[RPBE] Zr diffusion along the coincidence interface of Mo(001) with TiN(001), 8:9 supercell match, relative rotation 45°, with the strain (-0.7% and -0.7%) applied to TiN (remark: the same calculation in r2SCAN missed its lab check; an idealized interface): migration energy of the substitutional zirconium–molybdenum vacancy complex along [010] = 2.26 eV, migration energy of the substitutional zirconium–molybdenum vacancy complex along [-100] = 2.26 eV
[r²SCAN+rVV10] densified a-SiO2, reaction Si-O + NH3 → Si-NH2 + H-O of one molecule with one Si-O bond, at the TS of a reactive Si–O bond of 1.63 Å, one chosen for a low product, attacked Si bound to 4 O, leaving O bound to 2 Si, angle 138° to the bond (remark: the glass is a bond-switching model): partial charge of the attacked silicon from Bader analysis = 3.23 e, net Bader charge on the departing O = -1.54 e, Bader charge on the N atom of the molecule = -1.54 e, QTAIM charge of the transferred H atom = 0.52 e
[TASK] interstitial O near the interface of amorphous Al2O3 on amorphous InGaZnO4, 6.0 Å into the amorphous InGaZnO4 from interface 2, bonded to 2 O at charge +2, bonded to 1 Ga + 3 In + 1 Zn at charge -2 (remark: one site in one model; shallow levels aren't counted; includes a wider rearrangement of the stack; the defect moves or rebonds away from this site): lowest-formation-energy charge state with the Fermi level at the valence band edge of amorphous InGaZnO4 = 1 e, stable charge state with the Fermi level at the conduction band minimum of a-InGaZnO4 = -2 e
[RPBE//r²SCAN+rVV10] initially bare monoclinic HfO2(-111), after adsorbing 5.3 HCl per nm², reaction HCl(g) → HCl(surface, split or whole), 1.31 nm² cell (remark: not checked against measurements; a rebuilt layer, which a real surface needn't reach): ΔEr averaged over the coverage interval starting at 3.1 nm⁻² and ending at this coverage = -0.61 eV
[RPBE//rev-vdW-DF2] cyclo[CCH2CH2CHCHCH2CH2CH] on Ir(211) at a preadsorbed O coverage of 3.7 nm⁻², 1.09 nm² of surface per periodic cell (remark: the same calculation in rev-vdW-DF2 missed its lab check on clean surfaces): formation energy with CH4(g) and H2(g) as reference states = 9.41 eV, coverage-induced change in adsorption energy from the clean surface (positive if weaker) = 1.26 eV
[RPBE-D3//r²SCAN+rVV10] CO2 adsorption on clean Ia-3 Y2O3(111), non-dissociative adsorption, θ = 0.52 nm⁻²: Ead (negative values indicate attraction to the surface) = -1.06 eV
[r²SCAN+rVV10//rev-vdW-DF2] elementary step *SiBrI → *SiBr + *I on the Si/Ti-terminated (131) facet of TiSi2 (C54 structure, a < b < c) (remark: the same calculation in rev-vdW-DF2 missed its lab check; a bond is so stretched that an adsorbate may be little more than its pieces; the saddle has no imaginary mode on a rigid slab; further bonds break past the saddle; the top lies below the separated reactants or products): forward barrier Ea,fwd, referenced to the adsorbed reactant = 0.11 eV
[r²SCAN-D4//ωB97X-D3(BJ)] the gas-phase ion-pair formation e⁻ + LaCp2(SiH3) → LaCp(SiH3)⁺ (rearranged) + Cp⁻ + e⁻ (remark: not checked against measurements): thermodynamic threshold energy at 0 K = 7.45 eV
[rev-vdW-DF2//r²SCAN+rVV10] acetic acid adsorbed on hydroxylated monoclinic ZrO2(001), with 7.5 bridging OH per nm², coverage 0.93 per nm², reacted: split into C2H3O2 (on Zr) and H (on O), 1 O-H bond opened (remark: not checked against measurements; other products may be lower): adsorption energy with surface reaction, referenced to the gas-phase molecule (exothermic negative) = -1.39 eV
[DFT-HSE06] 1T-HfS2 in P-3m1, interstitial Ag: distance between Ag and its nearest neighbor S in the +1 charge state = 2.63 Å
[binary-encounter-Bethe (BEB) theory on Hartree-Fock orbitals with an ωB97M-V threshold] gaseous GaHI, name: hydridoiodogallium (remark: this method missed its lab check): maximum total ionisation cross section by electron impact = 9.11 Å²
[harmonic transition-state theory on r²SCAN+rVV10//rev-vdW-DF2] reaction Ru(PhEt)(chd)* → Ru(chd)* + PhEt* on Ru(10-11), PhEt: ethylbenzene, chd: 1,3-cyclohexadiene (remark: the same calculation in rev-vdW-DF2 missed its lab check on barriers; an adsorbed state has a lower form, perhaps behind a barrier; the path may rise further; only an estimate, as no saddle converged): log10 of the forward rate constant in s⁻¹ at 200 °C = 4.9, log10 of the forward rate constant in s⁻¹ at 300 °C = 6.3, log10 of the forward rate constant in s⁻¹ at 400 °C = 7.3
[DD-PBE0 on HSE06 geometries] diamond cubic Si in Fd-3m, Au on Si's site next to Ge on Si's site, charge 0, spin 3/2, about C3v symmetry, nucleus: Si with 3 Si at 2.35 Å and 1 Ge at 2.38 Å, 3.96 Å from the atom with the most spin, mean of 3 alike (remark: the ground state is unsure; the isotropic part lacks core polarization): isotropic hyperfine constant a(²⁹Si) = -3.13 MHz, ²⁹Si anisotropic hyperfine parameter b (with A∥ = a + 2b) = -1.52 MHz
[RPBE ΔSCF on r²SCAN+rVV10 geometries] adsorbate-free Rh(111), C atom (bonded to 3 H and Si; one of 2 alike) of intact adsorbed SiMe2Cl2, θ = 1.01 nm⁻² (remark: its lab check passed, but had no case like this; at best metastable, as a reacted form is lower; the hole is probably overscreened in this small cell): C 1s BE (vs. EF, one-point calibration to experiment) = 284.59 eV
[DFT-r2SCAN] amorphous Ga-Zn oxide (Ga:Zn = 2:1), O atom (bonded to 2 Ga and 1 Zn; 3.29 Å from the defect) at an O vacancy (charge 0; the missing O was bonded to 2 Ga and 1 Zn; nearest metals Zn at 1.5 Å, Ga at 1.6 Å, Ga at 1.8 Å, Ga at 3.1 Å and Ga at 3.3 Å) (remark: not checked against measurements; a learned potential made the glass; with the core hole its sign may differ): O 1s BE shift (initial state only) vs. mean O BE of the defect-free film = 0.00 eV, initial-state O 1s core-level binding energy shift relative to the same atom in the defect-free structure = -0.04 eV
[r²SCAN on HSE06 geometries] GaN, P-for-N substitution complexed with a Li-for-Ga substitution (P_N–Li_Ga), charge +1, spin 1/2, about C1 symmetry, nucleus: Ga with 3 N at 1.92 to 1.95 Å and 1 P at 2.33 Å, 2.33 Å from the atom with the most spin, mean of 2 alike (remark: this charge is never the stable one; the isotropic part lacks core polarization; in a test radical the isotropic part was over 25% off the all-electron value): A_iso(⁶⁹Ga) = 1.72 MHz, b(⁶⁹Ga) (axial hf term, A∥ = a + 2b) = 10.6 MHz
[r²SCAN ΔSCF on r²SCAN+rVV10 geometries] bare Pt(111), Ga atom (in C2H6Ga; bonded to 2 C, and to 3 Pt of the surface) of the adsorbed product of the step GaMe3 → GaMe2* + Me*, coverage 0.94 per nm² (remark: not checked against measurements; the program warned about the relaxation's electronic state; the product may have lower forms): work-function-corrected Ga 2p3/2 core-level shift relative to Ga bonded to 3 C in gaseous GaMe3 (adsorbate-free surface Φ added) = -1.53 eV, initial-state part of the Ga 2p3/2 shift (relative to Ga bonded to 3 C in gaseous GaMe3, after adding the adsorbate-free surface's work function) = 1.38 eV, final-state (screening) part of the Ga 2p3/2 shift (relative to Ga bonded to 3 C in gaseous GaMe3, after adding the adsorbate-free surface's work function) = -2.91 eV
[r²SCAN molecular dynamics] initially bare cubic TaN(100), then modified (N replaced by O: 7.8 per nm²), recoil ejection of O from the surface, individual trajectory of oxygen recoiling perpendicularly outward from the very top of the slab, initial kinetic energy 9.367 eV, 2 O–Ta bonds to the surface, 0 K, 0.77 nm² cell: kinetic energy of the oxygen atom's motion normal to the surface at 5.24 fs into the trajectory = 7.49 eV, kinetic energy of the oxygen atom's motion normal to the surface at 11.57 fs into the trajectory = 4.20 eV, kinetic energy of the oxygen atom's motion normal to the surface at 20.23 fs into the trajectory = 2.28 eV, kinetic energy of the oxygen atom's motion normal to the surface at 29.6 fs into the trajectory = 1.38 eV, kinetic energy of the oxygen atom's motion normal to the surface at 44.1 fs into the trajectory = 0.82 eV, kinetic energy of the oxygen atom's motion normal to the surface at 60.89 fs into the trajectory = 0.61 eV
[ωB97M-V//ωB97X-D3(BJ)] gaseous Fe(OAc)3, name: tris(acetato)iron: energy change on structural relaxation of the cation after vertical ionization = -0.81 eV, negative-ion energy change on relaxing from the neutral's geometry = -0.60 eV
[DFT-HSE06] A-La2O3, Sn-for-La substitution (Sn_La), M_tot = 0 μ_B at q = +1, M_tot = 1 μ_B at q = 0, metastable state at q = +1 (remark: one charge is never the lowest (negative U); such energies were too low in their lab check): Eem^vert (e⁻ capture, initial q = +1) = 0.93 eV, vertical photoionisation energy for electron release from charge state 0 = 3.71 eV
[DFT-r2SCAN] amorphous multicomponent oxide with In, Ga and Zn cations in a mole ratio of 2:3:1, O atom (bonded to 2 In, 1 Ga and 1 Zn; 3.01 Å from the defect) at interstitial H (charge +1; as a hydroxyl; nearest metals Ga at 2.5 Å, In at 2.6 Å, In at 2.8 Å, In at 2.8 Å and In at 3.1 Å) (remark: not checked against measurements; a learned potential made the glass; without the cell's charged background, about 0.2 eV higher per unit of positive charge; with the core hole its sign may differ): O 1s BE shift (initial state only) vs. mean O BE of the defect-free film = 0.21 eV, initial-state O 1s core-level binding energy shift relative to the same atom in the defect-free structure = 0.17 eV
[r²SCAN ΔSCF on HSE06 geometries] interface model of orthorhombic Hf0.5Zr0.5O2(100) on a-SiO2, O atom (bonded to 2 Si at 1.62 to 1.63 Å with an angle of 143°; 5.2 Å from the defect's centre; 4.5 Å into the amorphous SiO2 from the other interface) at an O vacancy (charge 0; 4.6 Å into the amorphous SiO2 from the interface) in a stack (remark: atoms' shifts narrowly missed their lab check; one small model of the interface; the alloy is an ordered stand-in; includes this model's interface dipole): O 1s CLS referenced to the mean line inside the orthorhombic Hf0.5Zr0.5O2 without the defect = 1.77 eV
[DFT-r2SCAN] Ti5Si3 in P63/mcm, No. 193, interstitial Rh (Rh_i) diffusion (remark: a structure wasn't relaxed in its final electronic state): Rh magnetic moment at the saddle point = 0 μ_B, saddle-point relaxation volume = 16.3 Å3, nearest rhodium-titanium distance at the transition state = 2.31 Å, nearest rhodium-silicon distance at the transition state = 2.68 Å
[rev-vdW-DF2//r²SCAN+rVV10] Al2O3(0001) (α phase, bare surface), ligand transfer O* + COF2 → O-COF* + F*, which hands F to a top Al atom (originally bonded to 3 O), simulation cell with a 1.37 nm² cross-section parallel to the surface (remark: not checked against measurements): E_ads before reaction (negative = bound) = -1.08 eV, ΔE_rxn (separated reactants → product) = -2.09 eV, energy change of reaction from isolated reactants to product, best site found = -2.71 eV
[binary-encounter-Bethe (BEB) theory on Hartree-Fock orbitals with an ωB97M-V threshold] gaseous S(NEt2)2, name: bis(diethylamido)sulfur (remark: not checked against measurements): incident electron energy at maximum ionization cross section = 75 eV
[DFT-HSE06] O vacancy in the interfacial region of orthorhombic Hf0.5Zr0.5O2(100) on amorphous Al2O3, 2.1 Å into orthorhombic Hf0.5Zr0.5O2 from interface 2, site bonded to 1 Hf + 2 Zr (remark: one site in one model; this method missed its lab check): thermodynamic transition level (+2/+1) with respect to the valence band maximum of orthorhombic Hf0.5Zr0.5O2 = 3.57 eV, thermodynamic (+2/+1) charge-state transition level below the CB minimum of orthorhombic-phase Hf0.5Zr0.5O2 = 2.00 eV, trap energy ET − EV for the +2/+1 transition, with respect to the a-Al2O3 valence band = 3.05 eV, depth of the (+2/+1) defect level below the conduction band edge of amorphous Al2O3 = 2.39 eV, thermodynamic transition level (+1/0) with respect to the valence band maximum of orthorhombic Hf0.5Zr0.5O2 = 3.93 eV, thermodynamic (+1/0) charge-state transition level below the CB minimum of orthorhombic-phase Hf0.5Zr0.5O2 = 1.63 eV
[HSE06 on r²SCAN geometries] GaP in F-43m, No. 216, Ni substituting for Ga at the Ga core of a 90° Shockley partial, Burgers vector 1/6⟨112⟩, line along ⟨110⟩, glide plane (111), core structure: glide set, with the double-period reconstruction, one defect per 15.4 Å of line (remark: not checked against measurements): stable q (core site, EF − EV = Eg/2) = 0.00 e, equilibrium charge state q in the bulk for EF = E_VBM + Eg/2 = -1 e, ε(+2/0) − E_VBM,bulk at the core = 0.85 eV, charge transition level ε(0/-1) in the bulk, relative to the VBM = 0.38 eV, charge transition level ε(-1/-2) in the bulk, relative to the VBM = 1.64 eV
[rev-vdW-DF2] amorphous InGaZnO4 with 6.9 OH per nm², band of the symmetric Si-Cl stretch of Cl bonded to Si (mixed with the Si-Si stretch of Si bonded to three Cl and Si; the highest in wavenumber of 3 such; one mode per cell) at the reacting site before the step O-Si(SiCl3)Cl2* + H2O → O-Si(SiCl3)Cl(OH)* + HCl (earlier: Si2Cl6 binds at O-H and loses Cl as HCl; SiCl3 = trichlorosilyl), 1.2 nm² cell (remark: such values missed their lab check in r2SCAN+rVV10; one small patch, and a learned potential made the glass): harmonic frequency ω = 586 cm-1
[r²SCAN ΔSCF] In-Zn-O in the amorphous phase (In:Zn at. ratio 5:1), O atom (neighbours In at 2.06 Å (which has 5 O), In at 2.10 Å (5 O), In at 2.15 Å (6 O)), non-defective cell, melt-quench realization 3 (remark: not checked against measurements; a learned potential made the glass): ΔEB(O 1s) with respect to the pristine-film O average = -0.10 eV
[r²SCAN with HSE06 band edges] InAl3As4 in P-43m, No. 215, Ta-for-Al substitution (Ta_Al), ordered phase of the alloy (remark: spin-orbit coupling matters here, and is left out; less sure for a partly filled d or f shell): (+/2+) CTL above the VBM = 0.49 eV, (+/2+) CTL below the CBM = 1.66 eV, (0/+) CTL above the VBM = 1.06 eV, (0/+) CTL below the CBM = 1.09 eV
[DFT-HSE06] cubic SrTiO3 in Pm-3m, interstitial K: distance between K and its nearest neighbor O in the +1 charge state = 2.29 Å
[RPBE ΔSCF on r²SCAN+rVV10 geometries] bare, unpassivated (100) TiN, surface Ti atom (bonded to 5 N, and to O of the adsorbate; 0.1 Å below the adsorbate-free surface's top heavy atom; one of 2 alike) beside intact adsorbed RuCpEt(CO)2, θ = 0.86 nm⁻² (remark: its lab check passed, but had no case like this; its calibration, in a metal, may not carry over): Ti 2p3/2 BE (vs. EF, one-point calibration to experiment) = 454.95 eV